First-principles data

Q: What does GFN1-xTB (tight binding) give for In3As2P (#156)?
A: The bulk modulus is 57 GPa.

Task: estimate the HSE06@PBE result for MgSeO (#146) (on the lattice of MgTeO).
Answer: theoretical E_g^dir 2.330 eV